Within AM05, FeB-type TiB (-1.6% biaxial strain in the (001) plane) is found to have a density of states within about 0.2 eV of the Fermi level of 0.494 states/eV per atom.

Within r2SCAN, HfRuN2 in P-6m2, #187 is found to have a density of states within about 0.2 eV of the Fermi level of 0.632 states/eV per atom and a mean Fermi velocity of 2.919 10⁵ m/s.

Heusler LiAg2In was studied in WC, where its density of states within about 0.2 eV of the Fermi level equals 0.273 states/eV per atom and its mean Fermi velocity equals 12.60 10⁵ m/s.

Na2SnGeCl6 in P4/mmm (at 8 GPa) was studied in r2SCAN, where its density of states within about 0.2 eV of the Fermi level equals 0.066 states/eV per atom.

TaNbCo6 in P-6m2, #187 was studied in PBEsol, where its density of states within about 0.2 eV of the Fermi level equals 0.953 states/eV per atom.

B2 WMo in Pm-3m, #221 was studied in LDA, where its density of states within about 0.2 eV of the Fermi level equals 0.525 states/eV per atom and its mean Fermi velocity equals 6.331 10⁵ m/s.

Within PBEsol, NaTiNBr in R3m, #160 (-1.5% biaxial strain in the (0001) plane) is found to have a density of states within about 0.2 eV of the Fermi level of 0.416 states/eV per atom, a mean Fermi velocity of 1.758 10⁵ m/s, a spin polarisation near the Fermi level of 3.85 %, a largest spin moment on one atom of 0.567 μB, an energy relative to the unstrained cell of 5.131 meV/atom and a mean in-plane stress, positive in tension of -3.136 GPa.

A 2D form of CaGeSe3 was studied in PBEsol+D3(BJ), where its density of states within about 0.2 eV of the Fermi level equals 0.738 states/eV per atom.